DFT results

When conduction electrons in strontium zinc oxide SrZnO₂ in P3₁21 is calculated with HSE06 with spin–orbit coupling, the Seebeck coefficient α for a doping density of 1e+18/cm³ at 600 K is -458 uV/K, the Seebeck coefficient α for a doping density of 1e+19/cm³ at 600 K is -264 uV/K and the Seebeck coefficient α for a doping density of 1e+20/cm³ at 600 K is -100 uV/K.